We ran HSE06 on r2SCAN+rVV10 geometries on zinc and titanium co-doped zinc blende Al0.75Sc0.25N, 8.33 at.% Zn and 8.33 at.% Ti on the cation sublattice (stress-free, one quasi-random Al28Sc12Ti4Zn4N48 cell) (remark: not checked against measurements) and found that its highest filled level relative to the wurtzite phase's (aligned at the anions) is 0.00 eV and its lowest empty level relative to the wurtzite phase's (aligned at the anions) is 0.07 eV.

We ran DD-PBE0 on HSE06 geometries on a complex of a Hf-for-Zr substitution and a F-for-O substitution in monoclinic zirconium dioxide (P2_1/c) (charge 0, spin 1/2, on the O site with 3 Zr at a mean 2.09 Å, about C1 symmetry, nucleus: F with 1 Hf at 2.12 Å and 2 Zr at 2.23 to 2.29 Å, part of the defect, 2.23 Å from the atom with the most spin) and found that its isotropic ¹⁹F hyperfine coupling a is 19.4 MHz, its axial ¹⁹F hyperfine coupling b (A∥ = a + 2b) is 22.7 MHz and its net spin on the atom (in its Voronoi cell) is 0.045 electrons.

When interfacial Ag in Mo(110)/bcc Ta(110) matched in a coincidence cell (one solute atom per 0.63 nm², matched at 9:8 surface cells, rotated by 19.5°, Ta strained by 1.1% and 1.1%) is calculated with RPBE (remark: the same calculation in r2SCAN missed its lab check; an idealized interface, with no sites tried inside the Ta; an atom of the conductor has entered the other material), the Rice-Wang change in the work of separation per solute atom (negative if embrittling) (solute on the Mo fracture surface) is -2.52 eV.

When an O atom (bonded to 2 In and 1 Ga; 3.00 Å from the defect) at an O vacancy (charge +2; the missing O was bonded to 3 In and 1 Ga; nearest metals In at 2.3 Å, In at 2.4 Å, Ga at 2.4 Å, In at 2.5 Å and Ga at 3.7 Å) in amorphous In-Ga-Zn oxide (In:Ga:Zn = 3:2:1) is calculated with HSE06 on r2SCAN geometries (remark: such values missed their lab check; a learned potential made the glass), the quadrupole coupling C_Q of ¹⁷O is 5.47 MHz.

We ran optB88-vdW//rev-vdW-DF2 on the reaction [CH3][N]1[SiH2]2[N]([CH3])[C]12[CH3]* → cyclo[C(CH3)(NCH3)N(CH3)SiH2]* on Ni/Si-terminated NiSi(010) (axes b < a < c) (remark: not checked against measurements; a bond is so stretched that an adsorbate may be little more than its pieces) and found that its reaction energy (each species adsorbed separately) is 0.57 eV.

When an individual titanium atom adsorbed on the (111) surface of platinum under an equibiaxial compressive strain of 1.5% is calculated with transition-state theory on r2SCAN+rVV10 (remark: not checked against measurements; the program warned about an electronic state), the rate per path of hopping in the easiest direction (25 °C) is 7.6e+08 s⁻¹, the rate per path of hopping in the easiest direction (100 °C) is 4.3e+09 s⁻¹, the rate per path of hopping in the easiest direction (250 °C) is 3e+10 s⁻¹ and the rate per path of hopping in the easiest direction (400 °C) is 9e+10 s⁻¹.

We ran RPBE on rescaled r2SCAN geometries on a self-supporting film (orientation (111), thickness 1.17 nm) of cubic hafnium nitride (Fm-3m) (9 atomic layers, both faces Hf-terminated) (remark: this method missed its lab check on elements' work functions) and found that its work function is 4.32 eV.

We ran HSE06 on a complex of Mn in an interstitial position and Ga on a lattice site in diamond cubic silicon (charge 0, spin 2, about Cs symmetry, nucleus: Si with 3 Si at 2.34 to 2.39 Å, 1 Ga at 2.45 Å and 1 Mn at 2.77 Å, 2.77 Å from the atom with the most spin) (remark: the isotropic part lacks core polarization) and found that its isotropic ²⁹Si hyperfine coupling a is -6.22 MHz and its axial ²⁹Si hyperfine coupling b (A∥ = a + 2b) is -0.81 MHz.

We ran r2SCAN on an O atom (bonded to 3 In and 1 Zn; 2.70 Å from the defect) at an O vacancy holding one H (charge -1; as H on metal; the missing O was bonded to 3 In and 1 Zn; nearest metals Zn at 2.1 Å, In at 2.3 Å, In at 2.5 Å, In at 2.5 Å and In at 2.8 Å) in a-InGaZnO4 at a low density of 5.53 g/cm³ (remark: not checked against measurements; a learned potential made the glass; it may ionize in a larger cell; metals trap two of the electrons, and in HSE06 such forms are almost never as stable as charge +1; without the cell's charged background, about 0.2 eV higher per unit of positive charge; with the core hole its sign may differ) and found that its initial-state O 1s binding-energy shift (relative to its element's mean in the defect-free film) is 0.28 eV and its initial-state O 1s binding-energy shift (relative to the same atom without the defect) is 0.04 eV.

We ran a mean-field microkinetic model on rev-vdW-DF2 (worse than guessing on published processes) on thermal ALD of Mo on Mo(111) from Mo(PhEt)2, then O2, then H2 (doses: 10 Pa for 2 s then 100 Pa for 10 s then 100 Pa for 10 s, with 5 s purges, PhEt: ethylbenzene) (remark: this model missed its lab check; the precursor already loosens a ligand as it lands; the model has no sink for the precursor's carbon, so any that stays limits growth; saturation is unsure, as dense layers rebuild the surface; self-limited growth, with solid MoO2 favoured) and found that its net Mo growth per cycle (300 °C) is 20 atoms/nm².

When Pd on Zn's site in wurtzite ZnO (P63mc) (charge +1, 3 unpaired electrons) is calculated with HSE06, the on-site force constant of Pd (softest direction) is 11.6 eV/Å², the on-site force constant of Pd (intermediate direction) is 13.3 eV/Å² and the on-site force constant of Pd (stiffest direction) is 13.3 eV/Å².

We ran PBEsol ΔSCF on r2SCAN+rVV10 geometries on a C atom (bonded to 3 H and C) of intact adsorbed EtCOOH on bare monoclinic-phase HfO2 (-111) substrate (coverage 0.76 per nm²) (remark: its lab check passed, but had no case like this; at best metastable, as a reacted form is lower; a bond of the surface opens) and found that its core-level C 1s binding energy (from the vacuum level of the adsorbate-free surface, calibrated to one measured line) is 289.84 eV.